Calculated properties

AlPd5Sb (P4/mmm) was studied in DFT-r2SCAN, where its nearest-neighbour bond length d(Pd–Al) equals 2.50 Å, its first-neighbor distance r(Pd–Pd) equals 2.83 Å and its nearest-neighbour bond length d(Pd–Sb) equals 2.83 Å.
Within r2SCAN+rVV10, V2MgO2F8 (C2/m) is found to have a m_e*[100] of 8.8 m0 and a b-axis electron effective mass of 18 m0.